Simulation summary

With PBE+D3(BJ), we obtain for a sheet of Bi2Sb2Se3S3 (space group Cm) (1 layer) a cleavage energy of 0.39 J/m2. With r2SCAN, we obtain for the (010) surface plane of IrTiSi2 (space group Pmc2_1) (13.9 Å thick) a computed band gap of 0.00 eV. Calculations on silver substituting for copper in CuNaO2 (space group C2/m) (sublattice concentration 1/6) with PBE+D3(BJ) yield a computed widest gap near the Fermi level of 0.538 eV and a computed gap between filled and empty levels of 0.538 eV. Calculations on Ge3Sn2SiN8 (space group Pm) with PET-MAD-S 1.6 (machine-learned potential) yield a shear modulus (Hill average) of 61.14 GPa, a Young's modulus (Hill average) of 159.7 GPa, a highest zone-centre vibration of the computed cell of 917.5 cm⁻¹ and an energy of mixing from Ge3Si3N8 and Ge3Sn3N8 in the P-6 structure of 55.21 meV/atom. Calculations on the (001) surface plane of VHfGe (space group I4/mmm) (7.2 Å thick) with LDA yield a density of states within about 0.2 eV of the Fermi level of 0.750 states/eV per atom. Calculations on the (0001) surface plane of ordered Sn0.5Ge0.5 (space group P-6m2) (hydrogen-terminated film, 21.1 Å thick) with WC yield a work function of 4.36 eV. With PW91, we obtain for the (001) surface plane of body-centered tetragonal In (4.6 Å thick) a work function of 3.91 eV. In the lab, In (I4/mmm) shows a work function of 4.1 eV. With r2SCAN, we obtain for HfMgO3 (space group R3c) (remark: doubtful) a mean distance to the nearest neighbour of 2.028 Å.